First-principles data

Task: estimate the v2-sregTM result for the neutral point defect V_In in Mg4In2N [I4_1/amd, no. 141] (28-atom cell).
Answer: electronic DOS in a window of about ±0.4 eV centered on the Fermi energy 0.242 states/eV per atom

Task: estimate the r2SCAN meta-GGA result for a (0 1 0)-oriented PdNiSn4 surface [P2_1/c, no. 14] (7.0 Å film) (remark: doubtful: the cells may differ in a second way, such as a distortion that only some of them made, so their differences needn't come from the stated change).
Answer: surface energy 0.63 J m-2

Task: estimate the r2SCAN+SOC result for a (1 0 0)-oriented YTiNbIr2 surface [I-4m2, no. 119] (6.5 Å film).
Answer: electron work function 4.07 eV

Q: What does DFT (PBEsol) give for a (1 0 0)-oriented Rb4KF5 surface [I4/m, no. 87] (8.8 Å film)?
A: The surface energy is 0.25 J m-2.

Experimentally, MnPt3 (Pm-3m) has an ordered moment of 3.6 μB (Cu3Au type, for Mn, 77 K, atomically ordered).
Task: estimate the LDA (VWN) result for L12 MnPt3 [Pm-3m, no. 221].
Answer: electronic DOS in a window of about ±0.4 eV centered on the Fermi energy 0.875 states/eV per atom, electron spin polarization in an energy window around EF 40.89 % and maximum site-projected spin moment 3.637 μ_B

Q: What does r2SCAN+SOC give for the neutral point defect V_Ta (site 1 of 5) in HfTa7C8 [P2/m, no. 10] (32-atom cell)?
A: The electronic DOS in a window of about ±0.4 eV centered on the Fermi energy is 0.271 states/eV per atom.

Q: What does BLYP give for the (100) surface of ScRh2Si2 [I4/mmm] (5.9 Å film) (remark: doubtful: it includes the strain energy of another functional's geometry)?
A: The surface energy is 1.39 J m-2.

Task: estimate the DFT-LDA result for the (110) surface of NaFeGe2O6 [C2/c] (13.1 Å film) (remark: not the ground state).
Answer: E_vac − E_CBM 5.88 eV

Task: estimate the optB88-vdW result for the neutral point defect V_Zr (site 3 of 3) in Zr2S3 [C2/m, no. 12] (30-atom cell).
Answer: electronic DOS in a window of about ±0.4 eV centered on the Fermi energy 0.346 states/eV per atom

Task: estimate the r2SCAN+SOC result for Ta2NbRu [Fm-3m, no. 225].
Answer: electronic DOS in a window of about ±0.2 eV centered on the Fermi energy 0.606 states/eV per atom and average Fermi velocity 4.928 10⁵ m/s

Q: What does HSE06 hybrid DFT give for a (110) film of RhPt2Al3 (about 8 Å thick, with Cu for the outermost Al)?
A: The computed electronic band gap is 0.00 eV.

Q: What does r2SCAN meta-GGA give for the point defect Tl_Hg in AgHg2GaTe4 [I-42m, no. 121] (1 in 8)?
A: The computed HOMO-LUMO energy gap ΔEHL is 0.000 eV.